Simulation summary

Within v2-sregTM, MnZnCo2Se4 (P-42m) is found to have a density of states within about 0.4 eV of the Fermi level of 0.637 states/eV per atom, a spin polarisation near the Fermi level of -4.05 % and a largest spin moment on one atom of 4.071 μB. TiCo2Pt (P4/mmm) (-2.25% biaxial strain in the (001) plane) was studied in r2SCAN (remark: doubtful), where its lowest optical phonon at the zone centre (negative if imaginary) equals 152.5 cm⁻¹. Within LDA (VWN), hcp Al (under uniaxial strain of -0.8% in the [0001] direction) is found to have a density of states within about 0.2 eV of the Fermi level of 0.406 states/eV per atom and a mean Fermi velocity of 15.10 10⁵ m/s. Within LDA, Rb2MgI4 (I4/mmm) is found to have a mean electronic relative permittivity of 3.432, a long-wavelength refractive index (mean over directions) of 1.853 and a birefringence (extraordinary less ordinary index) of -0.033.